Within r²SCAN+rVV10, RbLiPbO<sub>2</sub> (rubidium lithium lead oxide) (C2/m) is found to have a rubidium electric field gradient (V<sub>zz</sub>) of -8.07 ×10²¹ V/m², a η<sub>Q</sub>(Rb) of 0.32, a Rb quadrupolar coupling constant C<sub>Q</sub> (absolute value) of 26.1 MHz, a highest zero-field quadrupole resonance frequency of the Rb nuclei of 13.2 MHz, a lithium electric field gradient (V<sub>zz</sub>) of 0.152 ×10²¹ V/m² and a η<sub>Q</sub>(Li) of 0.64.
ordered Cd<sub>0.5</sub>Zn<sub>0.5</sub>Se<sub>0.5</sub>S<sub>0.5</sub> (P3m1) was studied in r²SCAN, where its selenium electric field gradient (V<sub>zz</sub>) equals 9.31 ×10²¹ V/m², its η<sub>Q</sub>(Se) equals 0.00, its sulfur electric field gradient (V<sub>zz</sub>) equals -1.71 ×10²¹ V/m², its η<sub>Q</sub>(S) equals 0.00, its S quadrupolar coupling constant C<sub>Q</sub> (absolute value) equals 2.86 MHz and its highest zero-field quadrupole resonance frequency of the S nuclei equals 1.43 MHz.
Within r²SCAN, Nb<sub>2</sub>VRu<sub>5</sub> intermetallic (Pbam) is found to have a niobium electric field gradient (V<sub>zz</sub>) of -1.82 ×10²¹ V/m², a η<sub>Q</sub>(Nb) of 0.33, a Nb quadrupolar coupling constant C<sub>Q</sub> (absolute value) of 14.1 MHz, a highest zero-field quadrupole resonance frequency of the Nb nuclei of 2.33 MHz, a vanadium electric field gradient (V<sub>zz</sub>) of 3.32 ×10²¹ V/m² and a η<sub>Q</sub>(V) of 0.53.
Within r²SCAN+U, Cs2NiPuO6 (P-3m1) is found to have a cesium electric field gradient (V<sub>zz</sub>) of 5.47 ×10²¹ V/m², a η<sub>Q</sub>(Cs) of 0.00, a Cs quadrupolar coupling constant C<sub>Q</sub> (absolute value) of 0.454 MHz, a highest zero-field quadrupole resonance frequency of the Cs nuclei of 0.097 MHz, a nickel electric field gradient (V<sub>zz</sub>) of -0.75 ×10²¹ V/m² and a η<sub>Q</sub>(Ni) of 0.05.